Calculations on indium at an interstitial site (In_i) in Ti2N in P42/mnm with r2SCAN yield a magnetic moment on the In atom of 0 Bohr magnetons, an Ω_rel of 18.6 Å3, a minimum In-Ti distance of 2.41 angstrom and a minimum In-N distance of 2.68 angstrom.
With r2SCAN, we obtain for interstitial indium diffusion in TaSi2 in P6222 a local magnetic moment on In in the most stable configuration of 0 Bohr magnetons, a relaxation volume in the lowest-energy state of 27.1 Å3, a minimum In-Si distance in the ground state of 2.64 angstrom and a minimum In-Ta distance in the ground state of 2.72 angstrom.
With r2SCAN, we obtain for an added In atom in NbSi2 in P6222 (in a Si site, the original Si pushed off it) a magnetic moment on the In atom of 0 Bohr magnetons, an Ω_rel of 26.7 Å3, a minimum In-Si distance of 2.66 angstrom and a minimum In-Nb distance of 2.73 angstrom.